Computed values

Calculations on cadmium platinum silicide (CdPt$_{2}$Si$_{2}$) (C2/m) with r²SCAN yield an average distance from the Cd site to its 18 nearest neighbors of 3.259 angstrom.